## MoWS$_2$Se$_2$ [No. 8]
r2SCAN+D3(BJ) results
mean spacing of the layers: 6.386 Å

## BiSbSeTe2 [C2/m]
PBE+D3(BJ) results
mean spacing of the layers: 9.861 Å

## In2TeSe [Cm]
PBE+D3(BJ) results
mean spacing of the layers: 8.560 Å

## W2SSe3 [P21/m]
PBE+D3(BJ) results
mean spacing of the layers: 6.341 Å

## Sb$_6$SSe$_2$Te$_6$ [No. 8]
PBE+D3(BJ) results
mean spacing of the layers: 9.693 Å

## WCu$_2$S$_2$Se$_2$ [No. 3]
PBE+D3(BJ) results
mean spacing of the layers: 5.245 Å

## Ga$_2$In$_4$Se$_5$S [No. 8]
PBE+D3(BJ) results
mean spacing of the layers: 8.167 Å

## WSTe [No. 6]
PBE+D3(BJ) results
mean spacing of the layers: 6.567 Å

## BiSbS$_3$ [No. 12]
PBE+D3(BJ) results
mean spacing of the layers: 9.106 Å

## SnTiSe$_4$ [No. 10]
PBE+D3(BJ) results
mean spacing of the layers: 5.824 Å

## ordered Hf$_{0.5}$Zr$_{0.5}$Se$_3$ [No. 6]
PBE+D3(BJ) results
mean spacing of the layers: 9.252 Å

## TiS$_3$ [No. 11]
PBE+D3(BJ) results
mean spacing of the layers: 8.599 Å

## SnTiS$_2$Se$_2$ [No. 6]
PBE+D3(BJ) results
mean spacing of the layers: 5.728 Å

## VSnS4 [C2/m]
PBE+D3(BJ) results
mean spacing of the layers: 5.420 Å

## MoSnPtSe$_6$ [No. 146], two-dimensional structure, 2-layer stack
rev-vdW-DF2 results
remark: doubtful: the cells may differ in a second way, such as a distortion that only some of them made, so their differences needn't come from the stated change
mean spacing of the layers: 5.624 Å

## ordered InTe0.25Se0.25S0.5 [Cm, no. 8]
r2SCAN+D3(BJ) results
mean spacing of the layers: 8.569 Å

## NbWSn2S8 [Cm]
PBE+D3(BJ) results
mean spacing of the layers: 5.753 Å

## NbTaPdSe$_6$ [No. 8]
PBE+D3(BJ) results
mean spacing of the layers: 6.032 Å

## HfPtS2Se2 [Pm]
r2SCAN+D3(BJ) results
mean spacing of the layers: 5.954 Å

## Sn$_2$HfSSe$_5$ [No. 8]
PBE+D3(BJ) results
mean spacing of the layers: 6.029 Å

## NiClBr [R3m], sheet, 2 layers
PBE+D3(BJ) results
remark: doubtful
mean spacing of the layers: 5.878 Å

## SnNbS$_4$ [No. 10]
PBE+D3(BJ) results
mean spacing of the layers: 5.590 Å

## TiHfGe$_2$Te$_8$ [No. 8]
rVV10 results
mean spacing of the layers: 8.091 Å

## alpha-As$_2$Se$_3$
r2SCAN+D3(BJ) results
mean spacing of the layers: 4.998 Å

## NiFeI$_4$ [No. 11]
rVV10 results
mean spacing of the layers: 6.651 Å

## Ge2BiSb3Te8 [Cm]
rev-vdW-DF2 results
mean spacing of the layers: 13.77 Å

## HfTiSe2Te2 [P2/m]
PBE+D3(BJ) results
mean spacing of the layers: 6.305 Å

## SnGeSb$_4$Te$_8$ [No. 8]
PBE+D3(BJ) results
mean spacing of the layers: 13.64 Å

## AlCl3 [C2/m]
PBE+D3(BJ) results
mean spacing of the layers: 5.812 Å

## BiSb$_3$Se$_2$Te$_4$ [No. 8]
PBE+D3(BJ) results
mean spacing of the layers: 9.812 Å

## HfPt2Se6 [C2/m]
PBE+D3(BJ) results
mean spacing of the layers: 5.704 Å

## CoC$_2$N$_2$S$_2$ [No. 12]
r2SCAN+rVV10 results
mean spacing of the layers: 5.702 Å